Computed values

## melt-quenched amorphous InGaZnO4 (quench rate 3 K/ps), In atom (bonded to 5 O and 1 H; to 6 O without the defect; 1.87 Å from the defect) at an O vacancy holding one H (charge -1; as H on metal; the missing O was bonded to 1 In, 1 Ga and 2 Zn; nearest metals Zn at 1.6 Å, Zn at 1.9 Å, Ga at 2.2 Å, In at 2.6 Å and Ga at 3.0 Å)
DFT (r2SCAN) results
remark: such values missed their lab check, which had only other elements; a learned potential made the glass; metals trap two of the electrons, and in HSE06 such forms are almost never as stable as charge +1
¹¹⁵In C_Q: -351 MHz
asymmetry η_Q of the quadrupole coupling tensor: 0.77